First-principles data

Task: estimate the DFT (r2SCAN) result for a substitutional oxygen impurity at the selenium site paired with a substitutional niobium impurity at the tungsten site in 2H-tungsten(IV) selenide (2H stacking, cell parameters taken from experiment, defect charge -1) (remark: such values missed their lab check, which had only other elements).
Answer: initial-state Se 3d binding-energy shift from the perfect crystal (mean over 2 atoms 4.2 Å from the defect's centre) -0.35 eV and initial-state W 4f binding-energy shift from the perfect crystal (mean over 2 atoms 4.2 Å from the defect's centre) -0.43 eV